According to PBEsol on HSE06 geometries, the Mn–In complex (Mn_Ga–In_Ga) in wurtzite GaN (charge 0, spin 2, about Cs symmetry, nucleus: Ga with 4 N at 1.94 to 1.96 Å, 3.13 Å from the atom with the most spin, mean of 2 alike) (remark: the isotropic part lacks core polarization) has an isotropic ⁶⁹Ga hyperfine coupling a of 13.2 MHz and an axial ⁶⁹Ga hyperfine coupling b (A∥ = a + 2b) of 0.82 MHz.
According to r2SCAN on HSE06 geometries, the O–As complex (O_As–As_Ga) in zinc blende AsGa in F-43m (charge 0, spin 1/2, about C3v symmetry, nucleus: Ga with 4 As at 2.45 to 2.46 Å, 11.96 Å from the atom with the most spin, mean of 3 alike) (remark: this charge is never the stable one; the cell is far too small for this state; rough, as it's sensitive to the k-mesh; the isotropic part lacks core polarization; in a test radical the isotropic part was over 25% off the all-electron value) has an isotropic ⁶⁹Ga hyperfine coupling a of 60.2 MHz and an axial ⁶⁹Ga hyperfine coupling b (A∥ = a + 2b) of 0.58 MHz.
According to HSE06 hybrid DFT, the vacancy–Hf complex (V_Ga–Hf_Ga) in beta-Ga2O3 (charge 0, spin 1, on the Ga site with 4 O at a mean 1.84 Å and the Ga site with 4 O at a mean 1.84 Å, about C2h symmetry, nucleus: Ga with 4 O at 1.82 to 1.86 Å, 4.28 Å from the atom with the most spin, mean of 2 alike) (remark: the isotropic part lacks core polarization) has an isotropic ⁶⁹Ga hyperfine coupling a of -2.11 MHz and an axial ⁶⁹Ga hyperfine coupling b (A∥ = a + 2b) of 0.13 MHz.
At the DD-PBE0 on HSE06 geometries level, the Zn–Sn complex (Zn_Ga–Sn_Ga) in GaInO4Zn in P2/m (Ga and Zn ordered in rows, charge +1, spin 1/2, about C1 symmetry, nucleus: Ga with 5 O at 1.85 to 2.15 Å, 1.94 Å from the atom with the most spin) (remark: the isotropic part lacks core polarization) shows an isotropic ⁶⁹Ga hyperfine coupling a of -70.2 MHz and an axial ⁶⁹Ga hyperfine coupling b (A∥ = a + 2b) of -0.97 MHz.
According to DD-PBE0 on HSE06 geometries, a Ga dopant on a Mg site (Ga_Mg) in rock salt MgO (charge 0, spin 1/2, about Oh symmetry, nucleus: Ga with 6 O at 2.16 to 2.19 Å, part of the defect and with the most spin) (remark: this charge is never the stable one; the isotropic part lacks core polarization) has an isotropic ⁶⁹Ga hyperfine coupling a of 8649 MHz and an axial ⁶⁹Ga hyperfine coupling b (A∥ = a + 2b) of 0.00 MHz.